| Compound | Space group | Case | Functional | Remark | Result |
|---|---|---|---|---|---|
| trigonal ordered Sn0.25Ge0.75 | #156 | neutral missing germanium atom (site 2 of 9), simulation box of 36 atoms | DFT (PBEsol) | - | N(E) within ~0.4 eV of EF 0.237 states/eV per atom |
| TiPtSe4 | P-3m1 | As substituting for Se (next to 3 Ti), 25% As | LDA (VWN) | - | N(E) within ~0.4 eV of EF 0.383 states/eV per atom |
| palladium | - | - | DFT (PBE) | doubtful | N(E) within ~0.4 eV of EF 1.669 states/eV per atom |
| monoclinic SnZrTe4 | #10 | neutral tin interstitial, simulation box of 24 atoms | DFT-LDA | - | N(E) within ~0.4 eV of EF 0.458 states/eV per atom |
| hexagonal MoNbSe4 | #187 | - | DFT-LDA | doubtful | N(E) within ~0.4 eV of EF 0.393 states/eV per atom |
| 1T-platinum(IV) selenide | - | with +1.5% equibiaxial strain applied parallel to (0001) | rev-vdW-DF2 | - | N(E) within ~0.4 eV of EF 0.276 states/eV per atom |
| orthorhombic Si5C | #44 | boron substituting for carbon, 20% B-doped | GFN1-xTB (tight binding) | - | N(E) within ~0.4 eV of EF 0.121 states/eV per atom |
| Hf9W4S | P63/mmc | neutral Hf-on-W antisite (next to 6 Hf and 6 W), 28-atom cell | PBE+rVV10L | - | N(E) within ~0.4 eV of EF 0.827 states/eV per atom |
| GeSi2C2Sn | P3m1 | Bi substituting for Si (next to 4 C), 1 in 8 | DFT (r2SCAN) | - | N(E) within ~0.4 eV of EF 0.126 states/eV per atom |
| Mo3ReS8 | Pmm2 | - | r²SCAN+rVV10 | - | N(E) within ~0.4 eV of EF 0.233 states/eV per atom |
| tetragonal Si3C | #115 | with +1.2% equibiaxial strain applied parallel to (001) | AM05 | - | N(E) within ~0.4 eV of EF 0.136 states/eV per atom |
| monoclinic PtCo2Fe3 | #10 | - | WC | - | N(E) within ~0.4 eV of EF 0.879 states/eV per atom; spin polarisation of the electronic states near the Fermi level -58.20 %; maximum spin magnetic moment on a single atom 2.807 μ_B |
| orthorhombic Ni5Pd4Fe2Mn | #25 | - | DFT (PBE) | - | N(E) within ~0.4 eV of EF 0.802 states/eV per atom; spin polarisation of the electronic states near the Fermi level -43.46 %; maximum spin magnetic moment on a single atom 3.497 μ_B |
| cubic Pd3La3As4 | #220 | zinc substituting for palladium, 16.7% Zn-doped | DFT (r2SCAN) | - | N(E) within ~0.4 eV of EF 0.625 states/eV per atom |
| cubic Al12Nb | #204 | - | optB88-vdW | doubtful | N(E) within ~0.4 eV of EF 0.456 states/eV per atom |
| L12 NiFe3 | - | - | DFT (r2SCAN) | - | N(E) within ~0.4 eV of EF 0.847 states/eV per atom; spin polarisation of the electronic states near the Fermi level -69.03 %; maximum spin magnetic moment on a single atom 2.771 μ_B |